[rigid-ion Morse (force field)] orthorhombic MgO2Zn (space group Pmn21, orthorhombic), uniaxial [001] strain of -1.6%: volume per atom = 11.8 Å^3/atom
[GGA-PBE] MgFeAs (space group Pnma): volume per atom = 15.4 Å^3/atom
[PET-OMat-S (machine-learned potential)] cubic Cu3Pt (space group Pm-3m, cubic), with the lattice vectors of PtNi3 (remark: without LO-TO splitting): highest-frequency Γ mode without LO–TO splitting = 255 1/cm
[WC] monoclinic Pt3Si4Ti (space group Pm, monoclinic): calculated band gap E_g = 0.00 eV
[WC] C11b tungsten disilicide: average DOS within approximately ±0.2 eV of the Fermi level = 0.084 states/eV per atom
[DFT-LDA] hexagonal tungsten phosphide (WP) (space group P-6m2, hexagonal): E_f = -0.51 eV per atom
[MACE-MPA-0 (machine-learned potential)] trigonal EuN2Sn (space group P3m1, trigonal), -2% (10-10) biaxial strain: energy difference ΔE with respect to the unstrained lattice = 1.487 meV atom⁻¹, avg. in-plane stress (+ = tension) = -0.719 GPa
[HSE06@PBE] PbFCl-type zirconium oxysulfide, +1.5% (001) biaxial strain: calculated band gap E_g = 2.00 eV
[PET-OMat-S (machine-learned potential)] tetragonal BiInLuRh2 (space group I4mm, tetragonal): volume per atom = 24.1 Å^3/atom
[HSE06 hybrid DFT] monoclinic cadmium pyrophosphate (Cd2P2O7) (space group C2/m, monoclinic): calculated band gap E_g = 4.66 eV
[GGA-PBE] wurtzite aluminum antimonide, -1.2% (11-20) biaxial strain (remark: doubtful): average electronic part of the relative permittivity = 11.63, long-wavelength refractive index n_∞ averaged over polarisation directions = 3.411 [experiment: unstrained AlSb (F-43m): electronic permittivity 10.24 (300 K), refractive index 3.2 (optical region)]
[GGA-PBE] hexagonal manganese sulfide (MnS) (space group P63/mmc, hexagonal), uniaxial [0001] strain of -3.6%: strain averaged over the two transverse directions = 0.828 %
[PET-MAD-S 1.6 (machine-learned potential)] K2NCl (space group P-6m2): elastic stiffness constant C11 = 19.38 GPa, elastic stiffness constant C12 = 22.97 GPa, elastic stiffness constant C13 = 3.92 GPa, elastic stiffness constant C33 = 21.43 GPa, elastic stiffness constant C44 = 7.09 GPa
[GGA-PBEsol] FeZn13 (space group C2/m), +3% shear strain between [100] and [010]: mean distance to the closest neighbouring atom = 2.526 Å, shortest Fe–neighbor distance in the first coordination shell = 2.506 Å, longest center-to-vertex distance in the Fe coordination polyhedron = 2.576 Å
[SevenNet-0 (machine-learned potential)] LaFeSi (space group P4/nmm) (remark: without LO-TO splitting): highest-frequency Γ mode without LO–TO splitting = 389 1/cm
[DFT-LDA] tetragonal AgO2Sc (space group I41/amd, tetragonal) (remark: doubtful: it includes the strain energy of another functional's geometry): E_f = -2.33 eV per atom
[SevenNet-l3i5 (machine-learned potential)] monoclinic Ge2N8SiSn3 (space group Pm, monoclinic), uniaxially strained by +1.5% along [100], zero transverse strain: energy difference ΔE with respect to the unstrained lattice = 1.330 meV atom⁻¹, longitudinal stress in uniaxial tension (+) or compression (−) = 1.998 GPa
[PET-MAD-S 1.6 (machine-learned potential)] cubic GaSiV6 (space group Pm-3, cubic), -3% (001) biaxial strain: energy difference ΔE with respect to the unstrained lattice = 17.52 meV atom⁻¹, avg. in-plane stress (+ = tension) = -8.180 GPa
[GGA-PBEsol] Y2ScInN4 (space group Cm): volume per atom = 13.1 Å^3/atom
[GGA-PBE] TbMnIrAs2 (space group P4/nmm): a = 4.235 Å, lattice constant c = 10.24 Å
[GGA-PBE] hexagonal ditantalum nitride (space group P-31m, trigonal): average DOS within approximately ±0.2 eV of the Fermi level = 0.347 states/eV per atom
[r2SCAN meta-GGA] A15 SnTa3: E_f = -0.08 eV per atom
[GGA-PBE] tetragonal CdS5Zn4 (space group I-4m2, tetragonal): softest optical mode frequency at q = 0 (negative if unstable) = 34.14 1/cm
[GGA-PBEsol] orthorhombic AsCuF4 (space group Cmmm, orthorhombic), under an applied pressure of 8 GPa: maximum local spin moment = 0.148 μ_B